Calculated properties

r²SCAN gives Cu2Sb (dicopper antimonide) in P4/nmm a spectral bandwidth of optical hyperbolicity of 0.00 eV, a C* (CIE L*C*h) of 9, a L* colour parameter of 76, an a* value of -6, a b* (yellowness/blueness) of -7 and a lowest principal plasma energy of 5.71 eV.
r²SCAN+rVV10 predicts that Au1 Ca1 Zn1 in Pnma has a spectral bandwidth of optical hyperbolicity of 0.00 eV, a C* (CIE L*C*h) of 7, a L* colour parameter of 80, an a* value of -2, a b* (yellowness/blueness) of -7 and a lowest principal plasma energy of 4.28 eV.
r²SCAN gives B4 Mo1 Nb1 in P6/mmm a spectral bandwidth of optical hyperbolicity of 0.00 eV, a C* (CIE L*C*h) of 3, a L* colour parameter of 88, an a* value of 0.00, a b* (yellowness/blueness) of 3 and an integrated solar absorptance A_sol of an optically flat surface of 24 %.
r²SCAN predicts that Pd5AgP in P4/mmm has a spectral bandwidth of optical hyperbolicity of 0.00 eV, a C* (CIE L*C*h) of 3, a L* colour parameter of 79, an a* value of 1, a b* (yellowness/blueness) of 3 and a lowest principal plasma energy of 4.89 eV.
r²SCAN predicts that Ag1 Au1 Zn2 in Fm-3m has a spectral bandwidth of optical hyperbolicity of 0.00 eV, a C* (CIE L*C*h) of 25, a L* colour parameter of 84, an a* value of 23, a b* (yellowness/blueness) of 8 and a lowest principal plasma energy of 9.30 eV.
r²SCAN gives L12 LuGa3 a spectral bandwidth of optical hyperbolicity of 0.00 eV, a C* (CIE L*C*h) of 2, a L* colour parameter of 87, an a* value of -2, a b* (yellowness/blueness) of -1 and a lowest principal plasma energy of 7.45 eV.
r²SCAN predicts that Al1 Ca1 Li1 in Pnma has a spectral bandwidth of optical hyperbolicity of 0.00 eV, a C* (CIE L*C*h) of 4, a L* colour parameter of 84, an a* value of -4, a b* (yellowness/blueness) of 0.00 and a lowest principal plasma energy of 1.87 eV.
r²SCAN predicts that Ga1 Li2 Zn3 in P63/mmc has a spectral bandwidth of optical hyperbolicity of 0.00 eV, a C* (CIE L*C*h) of 4, a L* colour parameter of 88, an a* value of -4, a b* (yellowness/blueness) of 2 and a lowest principal plasma energy of 5.10 eV.